Computed values

Mg2Rh3In5 in #15 was studied in r²SCAN, where its Rh 4d electron count per atom (filled states) equals 8.6, its DOS-weighted average of E − E_F over occupied Rh 4d states equals -2.37 eV, its In 5s electron count per atom (filled states) equals 1.1, its DOS-weighted average of E − E_F over occupied In 5s states equals -5.94 eV, its In 5p electron count per atom (filled states) equals 2.2 and its DOS-weighted average of E − E_F over occupied In 5p states equals -3.45 eV.
Ba2AuGe3 in Fmmm was studied in r²SCAN, where its mean atomic volume equals 27.9 A^3/atom.
C6H12N2S4 in #12 was studied in r²SCAN+rVV10, where its theoretical band-gap energy equals 2.51 eV.
Y3AgO6 in P-1 was studied in r²SCAN, where its electron DOS mass m_de equals 2.2 m_0, its effective density of states at the conduction band edge at 300 K equals 8.1e+19 per cm³, its energy of the next conduction band above the lowest one equals 4.13 eV, its effective mass of holes equals 2.0 m_0, its density of states effective mass of holes equals 7.6 m_0 and its effective valence band density of states (300 K) equals 5.2e+20 per cm³.
Within r²SCAN+U, MgMnTi2O6 in #146 is found to have a modulus of rigidity of 82.8 GPa, an E of 215 GPa, a Poisson coefficient of 0.30, a theoretical density of 4.26 g/cm³, a bulk modulus −V(∂P/∂V) of 174 GPa and a universal elastic anisotropy index of 0.34.
Within r²SCAN+rVV10, Sr4Zn3Sb8 in #121 is found to have a mean atoms-in-molecules (AIM) basin volume for Sr of 20.1 Å3, a mean atoms-in-molecules (AIM) basin volume for Zn of 16.9 Å3 and a mean atoms-in-molecules (AIM) basin volume for Sb of 37.5 Å3.
tin disulfide in #227 was studied in r²SCAN, where its mean atoms-in-molecules (AIM) basin volume for Sn equals 14.6 Å3 and its mean atoms-in-molecules (AIM) basin volume for S equals 28.3 Å3.
Cs2Li2ThTe4 in #12 was studied in r²SCAN+rVV10, where its closest Li–Te contact distance equals 2.77 Å, its closest Th–Te contact distance equals 3.12 Å and its closest Cs–Te contact distance equals 3.84 Å.
Sc5ZrCu4 in #123 was studied in r²SCAN, where its Sc-3d N(E_F) per eV per Sc atom equals 0.76, its Zr-4d N(E_F) per eV per Zr atom equals 1.25 and its Cu-3d N(E_F) per eV per Cu atom equals 0.090.
Ir2TaSi in #63 was studied in r²SCAN, where its Ir 5d electron count per atom (filled states) equals 8.0, its DOS-weighted average of E − E_F over occupied Ir 5d states equals -3.83 eV, its Ta 5d electron count per atom (filled states) equals 3.9, its DOS-weighted average of E − E_F over occupied Ta 5d states equals -3.36 eV, its Si 3p electron count per atom (filled states) equals 2.9 and its DOS-weighted average of E − E_F over occupied Si 3p states equals -5.48 eV.
V2Pd4Cu3 in #12 was studied in r²SCAN, where its average V Bader charge equals 1.20 e, its average Pd Bader charge equals -0.57 e and its average Cu Bader charge equals -0.04 e.
Y5ZrRh6 in #71 was studied in r²SCAN, where its ε′(633 nm) equals -3.6 and its imaginary permittivity ε″ at 633 nm equals 10.
Within r²SCAN, RbH2PO3Se in #8 is found to have a m_h* (7° from a) of 3.2 m_0, a hole effective mass along [010] of 3.7 m_0 and a hole effective mass m_h* at 7° from the (001) normal of 14 m_0.
Within r²SCAN, Ca3MoO6 in #12 is found to have a Mo 4d electron count per atom (filled states) of 3.3, a Mo 4d-band center vs. VBM (occupied states) of -3.97 eV, an O 2p electron count per atom (filled states) of 5.1 and an O 2p-band center vs. VBM (occupied states) of -1.73 eV.
Within r²SCAN, MgAg2ZnGa2 in #11 is found to have an ε′(633 nm) of -14 and an imaginary permittivity ε″ at 633 nm of 29.
Within r²SCAN + SOC, Y4Bi2S9 in P-3c1 is found to have a valence-band spin-splitting energy of 0.00 meV, a valence-band spin-splitting strength α_v of 0.00 eV Å, a conduction band spin-splitting energy of 0.00 meV and a conduction-band spin-splitting constant α of 0.00 eV Å.
Sr2CaPt2 in #127 was studied in r²SCAN, where its formation energy per atom equals -0.80 eV/atom.
In3Ga8Sn3 in #71 was studied in r²SCAN, where its N(E_F) with SOC equals 0.41 per eV per atom.
Cu3GeCl2F6 in #12 was studied in r²SCAN+U, where its Cl 3p electron count per atom (filled states) equals 5.5, its DOS-weighted average of E − E_F over occupied Cl 3p states equals -3.90 eV, its F 2p electron count per atom (filled states) equals 5.6 and its DOS-weighted average of E − E_F over occupied F 2p states equals -5.15 eV.
Within r²SCAN shifted to the HSE06 gap, RbLiZrS3 in P21/m is found to have a refractive index at 589 nm for light polarized at 20° to a of 2.28, a RI at 589 nm (40° from the c axis) of 2.50 and a refractive index at 589 nm for light polarized along b of 2.62.
Within r²SCAN, Pd8AlBi2 in C2/m is found to have a ⟨ε_2^inter⟩ (800–2500 nm) of 47.
MnWO3 in R-3 was studied in r²SCAN+U, where its saturation magnetisation μ_0M_s equals 0.59 T.
Within r²SCAN, LaTeO4F in #12 is found to have an effective mass of electrons along the crystallographic b axis of 0.83 m_0, an effective electron mass at 5° to the ab-plane normal of 0.99 m_0 and an effective electron mass at 5° to the a direction of 1.5 m_0.
Within r²SCAN+rVV10, SbOF3 in #136 is found to have an average electron effective mass of 0.63 m_0.
La2IrAu in R-3m was studied in r²SCAN, where its optical reflectivity R at 450 nm equals 37 %, its optical reflectivity R at 550 nm equals 45 %, its optical reflectivity R at 633 nm equals 62 % and its optical reflectivity R at 650 nm equals 63 %.
Within r²SCAN, NaYAs2O7 in #5 is found to have a sodium electric field gradient (V_zz) of 1.52 ×10²¹ V/m², an EFG asymmetry (Na) of 0.43, an absolute value of eQV_zz/h at the sodium nucleus of 3.82 MHz, a highest pure quadrupole resonance frequency of sodium of 1.97 MHz, an yttrium electric field gradient (V_zz) of 2.61 ×10²¹ V/m² and an EFG asymmetry (Y) of 0.11.
Ni6AuZnN2 in #225 was studied in r²SCAN, where its imaginary part of the interband dielectric function at 0.5 eV equals 67, its imaginary part of the interband dielectric function at 0.75 eV equals 41, its imaginary part of the interband dielectric function at 1 eV equals 16, its imaginary part of the interband dielectric function at 1.25 eV equals 14, its imaginary part of the interband dielectric function at 1.5 eV equals 12 and its imaginary part of the interband dielectric function at 2 eV equals 7.6.
TlScTe2 in #166 was studied in r²SCAN+rVV10, where its modulus of rigidity equals 23.8 GPa, its E equals 59.4 GPa, its Poisson coefficient equals 0.25, its theoretical density equals 6.73 g/cm³, its bulk modulus −V(∂P/∂V) equals 39.2 GPa and its universal elastic anisotropy index equals 1.1.
CaTh(BO3)2 in R-3 was studied in r²SCAN, where its closest B–O contact distance equals 1.38 Å, its closest Th–O contact distance equals 2.34 Å and its closest Ca–O contact distance equals 2.37 Å.
NiPt3 in #12 was studied in r²SCAN, where its magnetic moment at the Ni site equals 1.14 μ_B.
Within r²SCAN, CaAu3Ga2 in #194 is found to have a bare plasma frequency ω_pl of 6.30 eV, an RMS Fermi velocity of 10.2 ×10⁵ m/s, an interconnect figure of merit ρλ of 13.0 ×10⁻¹⁶ Ω m², a lowest free-carrier plasma energy of 5.37 eV, a ħω_p (max) of 6.72 eV and a resistivity scaling figure of merit ρλ for the best axis of 11.7 ×10⁻¹⁶ Ω m².
Hf6RuAl2 in #189 was studied in r²SCAN, where its mean atomic volume equals 19.9 A^3/atom.